Calculated properties

β-Si₃N₄, Si-site Ce (Ce_Si), substituted fraction x = 1/12; HSE03; calculated widest gap near the Fermi level 2.495 eV; calculated gap between filled and empty levels 2.495 eV [measured: undoped Si3N4 (amorphous): band gap 5.0 eV (approximate value)]
MgZn2Te3 (space group P3m1), (11-20) surface, 8.9 Å film; vdW-DF-cx (remark: doubtful: it includes the strain energy of another functional's geometry); surface energy 0.4 J/m²
TiN, (001) face, 6.4 Å thin film; PBE; surface energy 1.2 J/m²
Ni2GeSi (space group P21/m), (010) surface, 8.4 Å film; PET-OMat-S (machine-learned potential); surface energy 1.5 J/m²